First-principles data

At the r2SCAN level, ordered HgS₀.₈Se₀.₂ [No. 82] shows a volume of 26.7 Å³ per atom. At the rVV10 level, ordered AuBr₀.₅I₀.₅ [No. 113] (at 1 GPa) shows a lowest zone-centre optic mode frequency (negative when imaginary) of 23.06 cm-1. At the PBEsol level, MoSiC₂ [No. 31] shows an enthalpy of formation of 0.32 eV per atom. At the AM05 level, Al₅P₂As₂Sb [No. 44] (at 2 GPa) shows a calculated Eg (direct) of 0.963 eV. According to r2SCAN+D3(BJ), Ta₂Se [No. 129] (+1.6% uniaxial strain along [100]) has an average DOS within approximately ±0.2 eV of the Fermi level of 0.571 states/eV per atom, an elastic strain energy of 2.866 meV/atom and a σ (uniaxial, tension positive) of 3.055 GPa. According to WC, ZnPtTaLi [No. 216] has a calculated energy gap of 0.97 eV. According to r2SCAN+SOC, CoTaGe [No. 129] (-0.75% uniaxial strain along [001]) has a volume of 13.9 Å³ per atom. At the PBEsol level, MoTi₂Si [No. 40] shows a bulk modulus K of 178 GPa.